Computed values

Within r²SCAN, an In atom (bonded to 5 O; 3.54 Å from the defect) at an O vacancy (charge +2; the missing O was bonded to 3 In and 1 Ga; nearest metals In at 2.0 Å, In at 2.2 Å, Ga at 2.8 Å, In at 2.8 Å and In at 3.5 Å) in a-InGaZnO4 cooled at a rate of 270 × 10¹² K/s (remark: not checked against measurements; a learned potential made the glass; the structure isn't a minimum in HSE06; includes a lasting rearrangement of the glass; without the cell's charged background, about 0.2 eV higher per unit of positive charge; with the core hole its sign may differ) is found to have an initial-state indium 1s core-electron binding energy minus its mean value in the film without defects of -0.28 eV and an initial-state In 1s core-level binding energy shift relative to the same atom in the defect-free structure of -0.08 eV.